Y8RuCu2, (110) film, about 10 Å thick (on the ordered crystal's own axes), with Lu for the outermost Y by DFT-HSE06 (remark: doubtful) -> work function Φ 2.93 eV
InAu4Sc2Mg (space group R-3m, No. 166), (11-20) facet, 4.7 Å slab by DFT-PBEsol -> work function Φ 4.20 eV